Relaxed structures from a DFT study of an O vacancy near the interface of HfO2 on Ge(001)

They can include metastable forms and reference structures, such as a clean host or a free molecule. Learned potentials proposed many of the starting structures, and made any amorphous part.

A periodic cell (Ge88H4Hf37O85, charge +2), relaxed in HSE06:
214
Lattice="11.3521 0 0 0 11.3521 0 -0.0988 -0.4446 27.7928" pbc="T T T"
Ge 0.342 2.45 0.479
Ge 8.172 5.523 0.529
Ge 5.886 7.939 0.522
Ge 11.091 8.764 0.482
Ge 2.651 0.092 0.595
Ge 5.101 3.238 0.664
Ge 3.297 5.003 0.652
Ge 8.797 11.27 0.698
Ge 9.812 7.023 1.704
Ge 7.076 9.786 1.732
Ge 4.191 1.387 1.946
Ge 1.444 4.101 1.936
Ge 4.2 6.891 1.943
Ge 6.93 4.099 2.031
Ge 1.301 9.925 1.965
Ge 10.091 1.387 2.08
Ge 11.273 5.604 3.166
Ge 5.648 11.222 3.201
Ge 8.484 2.746 3.348
Ge 2.768 8.422 3.252
Ge 8.467 8.41 3.264
Ge 2.755 2.681 3.447
Ge 5.628 5.591 3.461
Ge 0.005 11.255 3.528
Ge 7.058 1.259 4.685
Ge 9.894 4.224 4.712
Ge 1.342 6.983 4.652
Ge 4.216 9.838 4.681
Ge 4.19 4.134 4.799
Ge 7.062 7.046 4.776
Ge 9.851 9.797 4.766
Ge 1.397 1.323 4.916
Ge 5.65 2.692 6.129
Ge 2.75 5.59 6.119
Ge 11.296 8.372 6.126
Ge 8.444 11.24 6.149
Ge 11.28 2.791 6.189
Ge 8.478 5.616 6.167
Ge 5.613 8.446 6.157
Ge 2.843 11.22 6.211
Ge 7.048 4.145 7.538
Ge 4.161 7.004 7.54
Ge 4.259 1.312 7.606
Ge 9.846 1.332 7.563
Ge 1.366 4.208 7.584
Ge 9.894 7.006 7.608
Ge 1.356 9.79 7.551
Ge 7.04 9.854 7.58
Ge 11.275 -0.123 8.936
Ge 5.584 5.558 8.924
Ge 5.659 -0.105 9.026
Ge 2.806 2.77 8.955
Ge 8.463 2.769 8.992
Ge 11.306 5.592 9.022
Ge 2.744 8.386 8.992
Ge 8.474 8.462 8.992
Ge 1.351 1.325 10.285
Ge 7.002 7.005 10.293
Ge 7.075 1.34 10.417
Ge 4.185 4.188 10.428
Ge 9.915 4.155 10.427
Ge 4.184 9.81 10.359
Ge 1.319 7.02 10.473
Ge 9.889 9.866 10.465
Ge 2.761 -0.066 11.68
Ge 8.463 5.674 11.704
Ge 5.558 8.338 11.746
Ge -0.013 2.657 11.8
Ge 5.629 2.739 11.801
Ge 8.52 -0.003 11.884
Ge 2.704 5.562 11.867
Ge 11.293 8.461 11.942
Ge 6.966 9.868 13.048
Ge 4.119 1.333 13.142
Ge 7.192 4.119 13.082
Ge 1.422 9.977 13.236
Ge 1.288 4.126 13.281
Ge 4.119 6.97 13.264
Ge 9.827 6.993 13.309
Ge 9.99 1.333 13.403
Ge 5.826 5.628 14.348
Ge 5.394 11.087 14.427
Ge 9.019 3.292 14.5
Ge 10.745 5.068 14.475
Ge 8.102 8.328 14.518
Ge 2.611 2.54 14.65
Ge 3.004 8.733 14.586
O 6.685 7.197 14.773
Ge 0.266 0.098 14.852
O 4.248 9.935 15.29
H 6.208 0.415 15.542
O 1.497 1.329 15.481
H 11.168 5.355 15.905
O 2.036 8.217 15.944
O 3.487 2.795 16.15
O 5.864 5.197 16.082
O 8.524 3.048 16.177
O 7.896 8.787 16.23
O 11.02 10.665 16.272
O 3.168 5.577 16.386
O 8.394 5.953 16.706
Hf 6.523 7.153 16.909
O 4.757 8.006 17.218
O 4.467 0.672 17.448
Hf 7.463 4.185 17.424
Hf 2.114 6.881 17.434
O 2.321 10.662 17.401
O 5.784 3.013 17.536
O 8.353 0.442 17.55
Hf 2.503 1.351 17.619
Hf 4.055 4.309 17.593
Hf 4.284 9.941 17.602
O 0.334 5.948 17.833
O 10.222 8.563 17.902
O 6.296 10.32 17.863
Hf 6.417 1.12 18.026
O 2.182 3.346 18.134
Hf 8.368 9.78 18.067
Hf 0.487 10.046 18.11
Hf 9.725 6.649 18.195
O 0.477 1.05 18.288
O 5.87 5.681 18.419
Hf 9.853 1.45 18.623
O 7.746 7.709 18.58
O 1.836 8.404 18.817
O 7.98 2.614 18.884
O 10.45 3.488 18.914
O 2.884 5.649 18.914
O 8.338 5.155 19.007
O 10.005 10.718 19.134
Hf 0.866 4.339 19.227
O 4.15 9.882 19.62
O 2.962 1.2 19.711
O 5.855 0.868 19.908
O 4.328 3.732 19.895
Hf 6.85 6.419 19.998
O 7.74 10.147 20.028
O 1.106 10.512 19.981
O 10.189 6.44 20.13
Hf 8.941 3.804 20.466
O 6.043 8.131 20.593
O 9.815 1.535 20.657
O 1.197 2.959 20.738
Hf 2.52 9.128 20.716
Hf 5.849 10.223 20.803
Hf 4.509 2.032 20.885
Hf 3.427 5.399 20.852
Hf 1.378 0.944 20.977
O 1.188 5.484 20.957
Hf 9.389 10.526 21.165
O 3.377 7.33 21.303
O 7.84 5.312 21.356
O 5.368 5.743 21.509
O 10.367 3.95 21.885
Hf 10.963 6.824 21.909
O 9.498 8.659 21.916
O 0.902 8.367 22.015
O 7.955 2.969 22.126
O 4.211 9.532 22.091
O 2.097 10.742 22.134
O 10.982 -0.161 22.27
O 5.424 0.36 22.348
O 3.065 1.65 22.28
Hf 5.138 7.732 22.429
O 8.301 0.229 22.479
O 2.974 4.374 22.506
O 5.26 3.078 22.572
Hf 0.931 3.968 22.575
O 6.756 9.323 22.717
Hf 9.629 1.918 22.817
Hf 6.704 4.48 22.812
O 0.386 2.042 23.265
Hf 3.664 -0.136 23.403
O 9.536 6.49 23.351
O 6.777 6.774 23.352
Hf 0.646 9.84 23.436
O 0.649 5.783 23.491
Hf 8.37 8.219 23.66
Hf 6.775 -0.158 23.927
Hf 3.783 3.282 23.974
O 2.481 9.784 24.333
O 9.548 3.401 24.434
O 4.608 7.497 24.355
O 10.377 9.03 24.421
O 1.764 3.695 24.624
O 9.512 0.942 24.655
O 7.362 4.68 24.698
O 4.866 4.753 24.704
O 5.025 10.469 24.727
O 3.056 1.426 24.818
O 6.948 1.605 24.939
O 8.034 9.904 24.916
Hf 9.324 5.408 25.048
O 0.387 -0.191 25.098
Hf 1.056 1.72 25.194
Hf 6.106 6.341 25.302
Hf 1.41 5.711 25.453
O 8.122 7.064 25.461
Hf 9.815 10.555 25.625
Hf 3.646 8.811 25.652
Hf 8.538 2.311 25.832
O 2.182 7.477 25.771
O 10.963 5.71 26.14
O 11.013 2.341 26.627
O 5.248 7.816 26.679
O 8.633 4.129 26.938
O 2.571 4.846 26.861
O 8.62 0.495 27.021
H 5.452 2.397 27.039
H 0.322 7.94 26.972
O 3.326 9.969 27.244
O 1.533 0.919 27.543
O 6.713 6.061 27.59
O 9.896 9.692 27.603

A periodic cell (Ge88H4Hf37O85, charge +1, net moment 1 μB), relaxed in HSE06:
214
Lattice="11.3521 0 0 0 11.3521 0 -0.0988 -0.4446 27.7928" pbc="T T T"
Ge 5.828 8.005 0.501
Ge 11.103 8.776 0.509
Ge 2.647 0.109 0.614
Ge 0.333 2.477 0.55
Ge 3.288 5.064 0.626
Ge 8.098 5.601 0.603
Ge 5.094 3.282 0.666
Ge 8.809 11.25 0.794
Ge 9.81 7.052 1.737
Ge 7.061 9.791 1.762
Ge 4.208 1.411 1.942
Ge 1.462 4.142 1.947
Ge 4.194 6.925 1.958
Ge 1.314 9.937 1.995
Ge 10.101 1.397 2.142
Ge 6.912 4.117 2.076
Ge 11.286 5.628 3.187
Ge 5.662 11.252 3.22
Ge 2.781 8.441 3.287
Ge 8.47 8.43 3.293
Ge 2.782 2.713 3.446
Ge 8.493 2.77 3.388
Ge 5.625 5.628 3.486
Ge 0.036 11.273 3.566
Ge 7.076 1.272 4.718
Ge 9.925 4.242 4.74
Ge 1.361 6.995 4.681
Ge 4.248 9.855 4.702
Ge 4.209 4.151 4.815
Ge 7.087 7.057 4.8
Ge 9.873 9.813 4.783
Ge 1.439 1.351 4.926
Ge 5.673 2.715 6.149
Ge 2.776 5.593 6.143
Ge 11.322 8.391 6.144
Ge 11.323 2.806 6.212
Ge 8.512 5.637 6.191
Ge 5.655 8.464 6.181
Ge 2.882 11.246 6.22
Ge 8.478 11.248 6.173
Ge 4.211 7.001 7.547
Ge 4.296 1.322 7.624
Ge 9.895 1.335 7.573
Ge 1.413 4.212 7.625
Ge 7.09 4.156 7.551
Ge 9.937 7.024 7.63
Ge 1.402 9.807 7.553
Ge 7.098 9.849 7.615
Ge -0.022 -0.116 8.949
Ge 5.641 5.569 8.95
Ge 5.715 -0.091 9.026
Ge 2.854 2.762 8.999
Ge 8.514 2.777 8.988
Ge -0.003 5.611 9.039
Ge 2.8 8.395 8.974
Ge 8.54 8.463 9.046
Ge 1.391 1.314 10.328
Ge 7.082 6.982 10.345
Ge 4.258 9.794 10.334
Ge 7.143 1.343 10.412
Ge 9.968 4.149 10.421
Ge 4.263 4.18 10.452
Ge 1.382 7.052 10.466
Ge 9.969 9.884 10.508
Ge 2.825 -0.124 11.664
Ge -0.002 2.65 11.82
Ge 5.73 2.725 11.825
Ge 2.751 5.57 11.83
Ge 8.535 5.611 11.758
Ge 5.64 8.36 11.752
Ge 8.628 0.062 11.899
Ge 0.046 8.483 11.986
Ge 7.08 9.912 13.03
Ge 4.18 1.292 13.077
Ge 7.327 4.021 13.191
Ge 1.329 4.142 13.225
Ge 4.211 6.929 13.211
Ge 9.939 6.959 13.303
Ge 1.54 9.983 13.325
Ge 10.144 1.269 13.514
Ge 5.903 5.588 14.29
Ge 8.223 8.317 14.442
Ge 5.497 11.112 14.412
Ge 2.79 2.668 14.504
Ge 10.84 5.056 14.53
Ge 3.208 8.701 14.547
Ge 9.17 3.216 14.697
O 6.832 7.154 14.684
Ge 0.62 0.109 15.18
O 4.494 9.84 15.217
H 6.248 0.51 15.541
O 1.741 1.562 15.518
O 3.995 3.238 15.587
H -0.024 5.373 15.931
O 5.877 5.225 16.037
O 2.952 5.646 16.144
O 2.633 8.446 16.179
O 8.12 8.728 16.185
O 8.79 2.974 16.444
O 8.514 5.882 16.771
Hf 6.74 7.064 16.817
O 1.309 10.839 16.834
O 0.031 7.743 17.017
Hf 4.114 4.444 17.25
O 4.033 0.299 17.294
O 4.96 7.748 17.271
Hf 1.905 6.787 17.354
O 5.798 2.913 17.484
Hf 4.124 9.468 17.519
Hf 7.493 4.102 17.62
O 7.891 0.589 17.706
Hf 2.266 1.201 17.727
O 6.105 10.157 17.707
O 10.037 10.881 17.674
Hf 5.928 0.926 17.847
O 2.413 3.199 17.797
Hf 0.185 9.519 17.998
Hf 8.211 9.845 18.003
O 0.341 5.534 18.069
Hf 9.907 6.643 18.253
Hf 9.606 1.55 18.444
O 5.931 5.488 18.401
O 7.537 7.787 18.544
O 0.423 1.523 18.551
O 2.166 8.45 18.635
O 3.019 5.653 18.681
O 9.851 8.631 18.796
O 8.341 5.361 19.049
O 10.347 3.475 19.078
Hf 0.929 3.842 19.113
O 8.023 2.842 19.153
O 4.149 9.797 19.566
O 2.757 1.015 19.734
O 5.615 0.807 19.789
O 0.831 10.218 19.765
O 4.149 3.623 19.903
Hf 6.763 6.499 19.938
O 7.732 10.317 19.961
O 9.913 0.806 20.282
O 10.229 6.214 20.3
Hf 9.016 4.164 20.547
Hf 2.491 9.157 20.624
Hf 0.752 0.692 20.676
O 1.319 5.094 20.725
Hf 3.35 5.335 20.661
O 6.046 8.189 20.77
Hf 5.8 10.248 20.767
Hf 4.326 1.965 20.879
O 1.054 2.657 20.859
O 3.231 7.316 21.157
O 7.764 5.577 21.416
O 5.277 5.759 21.464
Hf 9.029 10.562 21.473
O 10.392 3.883 22.021
Hf 10.86 6.906 22.023
O 0.903 8.372 22.028
O 9.536 8.622 22.021
O 1.993 10.829 21.954
O 7.998 3.201 22.119
O 4.176 9.521 22.078
O 10.876 -0.206 22.278
O 5.371 0.357 22.288
Hf 4.869 7.638 22.367
O 3.129 1.761 22.487
O 5.305 3.055 22.504
Hf 1.031 3.879 22.533
O 3.027 4.412 22.479
O 7.221 9.754 22.526
O 8.29 0.647 22.629
Hf 6.611 4.544 22.761
Hf 9.569 2.217 23.079
Hf 3.583 -0.085 23.34
O 0.693 5.782 23.362
O 6.654 7.133 23.394
Hf 0.599 9.864 23.397
O 0.279 2.107 23.467
O 9.505 6.531 23.493
Hf 8.357 8.296 23.736
Hf 6.74 -0.039 23.943
Hf 3.805 3.251 23.919
O 4.407 7.485 24.318
O 2.435 9.839 24.252
O 10.351 9.087 24.474
O 9.396 3.489 24.626
O 1.827 3.718 24.624
O 4.895 4.816 24.555
O 7.309 4.889 24.605
O 5.001 10.49 24.642
O 9.514 1.039 24.835
O 3.05 1.403 24.908
O 8 10.018 24.955
O 0.378 -0.172 25.13
O 6.929 1.682 25.053
Hf 9.217 5.499 25.196
Hf 6.023 6.437 25.239
Hf 1.079 1.732 25.28
Hf 1.42 5.742 25.365
O 8.05 7.169 25.545
Hf 3.556 8.857 25.61
O 2.064 7.564 25.723
Hf 9.815 10.609 25.685
Hf 8.498 2.298 26.038
O 10.994 5.719 26.089
O 10.997 2.395 26.717
O 5.171 7.872 26.652
O 2.611 4.987 26.834
H 5.482 2.452 27.049
O 8.537 4.218 26.989
H 0.323 7.94 26.997
O 8.577 0.504 27.148
O 3.27 10.011 27.209
O 1.511 0.942 27.601
O 6.654 6.119 27.631
O 9.906 9.714 27.65

A periodic cell (Ge88H4Hf37O85, charge +1, net moment 1 μB), relaxed in HSE06:
214
Lattice="11.3521 0 0 0 11.3521 0 -0.0988 -0.4446 27.7928" pbc="T T T"
Ge 11.068 8.844 0.43
Ge 0.419 2.498 0.5
Ge 8.18 5.549 0.53
Ge 5.878 7.977 0.491
Ge 2.71 0.07 0.589
Ge 8.743 0.03 0.672
Ge 5.14 3.272 0.682
Ge 3.338 5.05 0.68
Ge 9.836 7.064 1.671
Ge 7.087 9.824 1.713
Ge 4.23 1.4 1.941
Ge 1.32 9.934 1.943
Ge 10.11 1.443 2.048
Ge 1.5 4.131 1.969
Ge 4.238 6.932 1.966
Ge 6.964 4.135 2.056
Ge 11.306 5.647 3.154
Ge 8.495 8.449 3.239
Ge 5.685 11.249 3.207
Ge 2.786 8.448 3.257
Ge 8.527 2.783 3.358
Ge 0.027 -0.055 3.487
Ge 2.812 2.705 3.456
Ge 5.667 5.633 3.475
Ge 7.101 1.289 4.69
Ge 9.933 4.267 4.713
Ge 1.373 7.008 4.66
Ge 9.888 9.836 4.742
Ge 4.243 9.872 4.679
Ge 4.238 4.165 4.805
Ge 7.107 7.091 4.774
Ge 1.425 1.347 4.897
Ge 8.491 -0.085 6.147
Ge 5.697 2.728 6.133
Ge 2.79 5.613 6.124
Ge -0.02 8.417 6.115
Ge 2.872 -0.095 6.205
Ge 11.323 2.824 6.182
Ge 8.52 5.66 6.167
Ge 5.651 8.484 6.153
Ge 7.092 4.186 7.538
Ge 4.206 7.036 7.538
Ge 1.396 9.825 7.55
Ge 4.296 1.347 7.597
Ge 9.892 1.364 7.56
Ge 1.413 4.227 7.592
Ge 9.936 7.053 7.601
Ge 7.086 9.882 7.582
Ge -0.027 -0.086 8.941
Ge 5.631 5.597 8.931
Ge 5.701 -0.066 9.012
Ge 2.857 2.792 8.974
Ge 8.507 2.805 8.985
Ge -0.001 5.634 9.001
Ge 2.789 8.421 8.986
Ge 8.519 8.49 9.005
Ge 1.404 1.341 10.313
Ge 7.058 7.028 10.317
Ge 4.239 9.843 10.347
Ge 7.11 1.38 10.407
Ge 4.239 4.223 10.438
Ge 9.959 4.204 10.402
Ge 1.365 7.05 10.46
Ge 9.941 9.902 10.468
Ge 2.823 -0.059 11.708
Ge 8.52 5.683 11.727
Ge 5.617 8.394 11.743
Ge 0.042 2.733 11.776
Ge 5.686 2.777 11.817
Ge 8.565 0.043 11.865
Ge 2.742 5.595 11.86
Ge -0.011 8.479 11.941
Ge 7.273 4.119 13.129
Ge 7.029 9.925 13.053
Ge 4.161 1.379 13.152
Ge 4.178 7 13.229
Ge 1.322 4.177 13.292
Ge 9.887 7.015 13.319
Ge 1.492 9.939 13.269
Ge 10.031 1.409 13.351
Ge 5.876 5.661 14.301
Ge 5.465 -0.194 14.432
Ge 10.807 5.124 14.535
Ge 8.17 8.362 14.5
Ge 2.634 2.585 14.65
Ge 9.109 3.322 14.598
Ge 3.131 8.727 14.636
O 6.766 7.223 14.707
Ge 0.282 0.142 14.782
O 4.332 9.99 15.224
O 1.474 1.379 15.454
H 6.284 0.447 15.568
O 5.811 5.23 16.015
H 11.243 5.406 15.961
O 3.508 2.864 16.118
O 2.526 8.43 16.24
O 8.012 8.822 16.217
O 8.697 3.019 16.298
O 2.936 5.633 16.374
O 8.439 5.944 16.714
Hf 6.582 7.116 16.855
O 11.255 7.934 17.121
O 4.952 8.078 17.177
O 4.256 0.513 17.299
O 5.749 3.056 17.494
Hf 7.491 4.19 17.483
Hf 3.964 4.414 17.545
Hf 1.785 6.864 17.466
Hf 3.978 9.788 17.544
O 1.977 10.657 17.472
O 7.966 0.561 17.572
Hf 2.381 1.334 17.67
O 10.077 10.903 17.67
Hf 6.102 1.123 17.95
O 0.196 5.666 17.998
Hf 8.199 9.878 18.046
O 2.183 3.346 18.101
Hf 0.275 9.659 18.129
O 6.071 10.278 18.193
Hf 9.759 6.816 18.298
Hf 9.712 1.527 18.429
O 5.85 5.64 18.368
O 0.493 1.255 18.541
O 7.647 7.721 18.515
O 2.798 5.697 18.898
O 1.853 8.323 18.948
O 8.003 2.747 18.967
O 10.409 3.434 18.983
O 8.327 5.266 19.001
O 9.796 8.813 19.018
Hf 0.852 4.223 19.29
O 3.936 9.868 19.558
O 2.844 1.112 19.702
O 5.686 0.982 19.843
O 4.208 3.765 19.845
Hf 6.791 6.433 19.945
O 7.828 10.347 20.024
O 0.346 10.237 20.077
O 10.184 6.258 20.232
O 9.976 1.092 20.379
Hf 8.977 3.953 20.473
O 6.028 8.187 20.523
Hf 5.767 10.248 20.497
Hf 0.964 0.835 20.592
O 1.203 2.825 20.831
Hf 2.46 9.052 20.802
Hf 4.38 2.092 20.881
Hf 3.384 5.42 20.851
O 1.2 5.404 20.994
Hf 9.569 10.312 21.034
O 7.81 5.375 21.354
O 3.346 7.341 21.386
O 5.356 5.795 21.451
O 10.415 3.748 21.875
O 2.02 10.812 21.918
Hf 10.973 6.779 21.981
O 9.542 8.55 21.989
O 4.21 9.539 22.005
O 8.025 2.95 22.064
O 0.893 8.35 22.141
O 5.462 0.289 22.2
O 10.924 -0.055 22.357
O 8.405 0.078 22.419
Hf 5.204 7.758 22.415
O 3.208 1.712 22.463
O 5.32 3.127 22.462
O 3.011 4.328 22.485
Hf 0.985 3.866 22.628
Hf 9.664 1.818 22.8
Hf 6.745 4.462 22.802
O 6.79 9.178 22.776
Hf 3.669 -0.146 23.259
O 9.544 6.419 23.4
O 6.773 6.663 23.391
O 0.337 2.074 23.468
O 0.64 5.694 23.507
Hf 0.603 9.925 23.458
Hf 6.806 -0.221 23.75
Hf 8.388 8.182 23.726
Hf 3.848 3.179 23.955
O 4.616 7.494 24.326
O 2.446 9.873 24.265
O 9.516 3.389 24.428
O 10.351 9.086 24.45
O 4.999 10.416 24.602
O 9.299 0.986 24.658
O 6.724 1.601 24.745
O 1.9 3.697 24.664
O 4.902 4.72 24.689
O 7.37 4.521 24.763
O 3.132 1.396 24.904
O 7.985 9.883 24.942
O 0.307 -0.134 25.147
Hf 9.361 5.352 25.102
Hf 1.163 1.725 25.277
Hf 6.071 6.289 25.299
Hf 1.462 5.726 25.442
O 8.114 6.983 25.491
Hf 3.674 8.871 25.554
Hf 9.726 10.636 25.621
Hf 8.232 2.43 25.658
O 2.182 7.529 25.653
O 11.012 5.727 26.15
O 11.216 2.494 26.669
O 5.222 7.807 26.651
O 2.625 4.983 26.913
H 0.266 8.033 26.899
O 8.498 0.597 27.007
O 8.632 4.126 26.965
H 5.51 2.44 27.057
O 3.37 9.967 27.212
O 1.578 0.902 27.596
O 6.694 6.069 27.619
O 9.856 9.785 27.606

A periodic cell (Ge88H4Hf37O85), relaxed in HSE06:
214
Lattice="11.3521 0 0 0 11.3521 0 -0.0988 -0.4446 27.7928" pbc="T T T"
Ge 11.067 8.833 0.433
Ge 0.417 2.482 0.498
Ge 8.178 5.536 0.53
Ge 5.876 7.965 0.495
Ge 2.709 0.058 0.592
Ge 8.746 0.019 0.669
Ge 5.136 3.261 0.684
Ge 3.333 5.037 0.687
Ge 9.835 7.052 1.673
Ge 7.088 9.814 1.714
Ge 4.228 1.388 1.945
Ge 1.319 9.922 1.946
Ge 10.109 1.431 2.049
Ge 1.495 4.115 1.973
Ge 4.236 6.92 1.97
Ge 6.963 4.122 2.057
Ge 11.303 5.634 3.159
Ge 8.495 8.438 3.242
Ge 5.684 11.238 3.212
Ge 2.785 8.436 3.263
Ge 8.525 2.771 3.361
Ge 2.808 2.691 3.462
Ge 5.667 5.621 3.479
Ge 0.025 11.285 3.489
Ge 7.1 1.277 4.695
Ge 9.931 4.255 4.719
Ge 1.371 6.996 4.665
Ge 9.889 9.825 4.746
Ge 4.242 9.86 4.686
Ge 4.236 4.152 4.809
Ge 7.106 7.078 4.778
Ge 1.422 1.333 4.904
Ge 5.695 2.716 6.139
Ge 2.788 5.6 6.129
Ge -0.022 8.405 6.123
Ge 8.491 -0.097 6.153
Ge 11.32 2.811 6.19
Ge 8.519 5.65 6.175
Ge 5.652 8.472 6.161
Ge 2.871 11.243 6.215
Ge 7.09 4.174 7.545
Ge 4.204 7.023 7.544
Ge 4.295 1.335 7.606
Ge 9.89 1.352 7.571
Ge 1.412 4.215 7.597
Ge 9.936 7.042 7.611
Ge 1.395 9.811 7.561
Ge 7.088 9.87 7.589
Ge 5.628 5.586 8.939
Ge -0.028 -0.098 8.953
Ge 5.703 -0.079 9.02
Ge 2.851 2.778 8.982
Ge 8.502 2.795 8.997
Ge -0.001 5.621 9.011
Ge 2.791 8.404 8.999
Ge 8.522 8.484 9.017
Ge 1.405 1.329 10.326
Ge 7.055 7.02 10.324
Ge 7.111 1.364 10.422
Ge 4.234 4.21 10.445
Ge 9.965 4.186 10.411
Ge 4.237 9.835 10.355
Ge 1.364 7.033 10.476
Ge 9.941 9.893 10.488
Ge 2.805 -0.097 11.72
Ge 8.523 5.675 11.726
Ge 0.014 2.693 11.792
Ge 5.677 2.763 11.824
Ge 5.612 8.384 11.755
Ge 8.59 0.062 11.891
Ge 2.742 5.577 11.88
Ge 0.021 8.49 11.957
Ge 7.038 9.925 13.046
Ge 7.281 4.102 13.122
Ge 4.14 1.363 13.15
Ge 1.313 4.139 13.292
Ge 4.161 7.005 13.252
Ge 9.898 7.013 13.309
Ge 1.414 10.032 13.319
Ge 10.128 1.313 13.418
Ge 5.884 5.657 14.289
Ge 5.461 -0.201 14.422
Ge 10.79 5.098 14.515
Ge 8.182 8.365 14.5
Ge 9.122 3.261 14.568
Ge 3.079 8.766 14.619
Ge 2.605 2.539 14.673
O 6.776 7.221 14.702
Ge 0.196 0.001 15.102
O 4.326 9.99 15.224
O 1.503 1.352 15.543
H 6.273 0.445 15.564
H 11.233 5.396 15.936
O 5.834 5.224 16.009
O 3.521 2.887 16.11
O 8.018 8.826 16.222
O 8.681 3.033 16.281
O 2.528 8.444 16.251
O 2.943 5.645 16.379
O 8.447 5.957 16.716
Hf 6.582 7.116 16.84
O 11.245 7.936 17.105
O 4.96 8.082 17.177
O 4.253 0.521 17.297
O 7.955 0.559 17.549
O 5.753 3.059 17.501
Hf 7.493 4.188 17.463
Hf 3.963 4.415 17.538
Hf 1.78 6.87 17.46
Hf 3.984 9.794 17.528
O 1.997 10.646 17.543
Hf 2.371 1.339 17.654
Hf 6.099 1.126 17.942
O 10.012 10.891 17.936
O 0.197 5.67 17.996
O 2.189 3.344 18.11
Hf 0.273 9.65 18.123
Hf 8.172 9.861 18.077
O 6.062 10.28 18.213
Hf 9.758 6.795 18.292
O 5.826 5.644 18.359
Hf 9.689 1.533 18.491
O 7.627 7.724 18.515
O 0.49 1.258 18.562
O 2.787 5.694 18.903
O 8.011 2.757 18.98
O 10.417 3.443 18.986
O 8.306 5.273 18.988
O 1.798 8.301 18.972
O 9.805 8.74 19.057
Hf 0.859 4.234 19.293
O 3.925 9.843 19.552
O 2.853 1.112 19.724
O 5.691 0.983 19.843
O 4.211 3.763 19.861
Hf 6.768 6.433 19.931
O 7.823 10.327 20.047
O 0.35 10.239 20.088
O 10.179 6.16 20.242
O 9.989 1.144 20.461
Hf 9.005 4.002 20.473
O 6.017 8.185 20.526
Hf 5.751 10.245 20.492
Hf 0.987 0.84 20.598
O 1.21 2.836 20.833
Hf 2.448 9.047 20.8
Hf 4.384 2.086 20.885
Hf 3.381 5.416 20.857
O 1.209 5.406 21.007
Hf 9.602 10.275 21.003
O 7.799 5.397 21.346
O 3.343 7.339 21.385
O 5.349 5.794 21.455
O 10.424 3.778 21.892
O 2.016 10.801 21.93
Hf 10.971 6.746 21.979
O 9.536 8.532 21.985
O 4.207 9.537 22.005
O 8.037 2.969 22.056
O 0.884 8.328 22.14
O 5.455 0.286 22.199
O 10.904 -0.115 22.378
O 8.394 0.07 22.407
Hf 5.2 7.753 22.416
O 3.207 1.71 22.47
O 5.319 3.127 22.482
O 3.014 4.337 22.506
Hf 0.986 3.857 22.633
Hf 9.66 1.79 22.759
Hf 6.756 4.458 22.789
O 6.784 9.162 22.786
Hf 3.665 -0.154 23.262
O 0.338 2.043 23.439
O 9.538 6.404 23.399
O 6.763 6.649 23.396
O 0.64 5.69 23.515
Hf 0.598 9.891 23.466
Hf 6.814 -0.229 23.734
Hf 8.385 8.168 23.726
Hf 3.843 3.176 23.967
O 4.609 7.481 24.328
O 2.447 9.86 24.269
O 9.527 3.385 24.431
O 10.345 9.059 24.461
O 9.305 0.974 24.641
O 4.995 10.406 24.603
O 6.731 1.586 24.74
O 1.88 3.682 24.668
O 4.876 4.706 24.749
O 7.364 4.508 24.752
O 3.12 1.388 24.909
O 7.983 9.874 24.938
Hf 9.359 5.34 25.103
O 0.306 -0.155 25.15
Hf 1.147 1.709 25.263
Hf 6.062 6.274 25.303
Hf 1.458 5.718 25.447
O 8.11 6.97 25.492
Hf 8.242 2.417 25.645
Hf 3.677 8.864 25.555
Hf 9.723 10.626 25.615
O 2.181 7.52 25.658
O 11.007 5.72 26.154
O 11.207 2.471 26.666
O 5.219 7.795 26.654
O 2.604 4.971 26.926
H 0.273 8.023 26.904
O 8.504 0.584 27.001
O 8.626 4.115 26.961
H 5.507 2.431 27.059
O 3.371 9.954 27.217
O 1.574 0.886 27.598
O 6.69 6.055 27.623
O 9.856 9.773 27.604
